Calculated properties

[DFT (PBEsol)] CaBiF₆ (space group P3): calculated E_gap = 0.00 eV
[DFT (r2SCAN)] NbW₃Mo (space group Fmm2): calculated E_gap = 0.00 eV
[DFT (PBEsol)] ordered Ta₀.₅Nb₀.₅WCo₄ (space group P3m1): calculated E_gap = 0.00 eV
[TPSSh] Pb₅MgSeTe₅ (space group P3m1): calculated E_gap = 0.98 eV
[hybrid DFT (HSE06)] ordered PbHg₃Se₂Te₁.₅S₀.₅ (space group Fmm2): calculated E_gap = 0.83 eV
[hybrid DFT (HSE06)] Zn₂Ge₃ (space group C2/m), cell parameters taken from Mg₂Ge₃: calculated E_gap = 0.00 eV
[DFT (r2SCAN)] Al₂Te₃ (space group C2/c): calculated E_gap = 0.00 eV [experiment: Al2Te3 (phase not stated): band gap = 2.4 eV]
[mTASK] Cs₃ScF₆ (space group Fm3̄m): calculated E_gap = 9.35 eV
[PBEsol+SOC] NbIr₂Al (space group Fm3̄m): calculated E_gap = 0.00 eV
[SCAN] C₁₂H₁₀Cl₂HgN₂O₄ (space group P1̄), at 0.5 GPa: calculated E_gap = 2.46 eV
[GW (G₀W₀@PBEsol)] C₈H₆S₂ (space group P2₁/c): calculated E_gap = 4.32 eV
[DFT (r2SCAN)] SrFe₂Se₆ (space group P3̄1m), at 0.5 GPa: calculated E_gap = 0.00 eV
[GW (G₀W₀@r2SCAN)] In2BAl5N8 (space group Cm): calculated E_gap = 3.25 eV
[DFT (PBEsol)] ScGaB₂O₆ (space group R3̄): calculated E_gap = 4.48 eV
[MGGAC] ordered Cd₀.₂₅Hg₀.₅Zn₀.₂₅Te (space group P4̄m2): calculated E_gap = 1.27 eV
[hybrid DFT (HSE06)] HgS (space group R3m), cell parameters taken from CdS: calculated E_gap = 0.49 eV [experiment: unstrained HgS (red, P3121): band gap = 2.07 eV]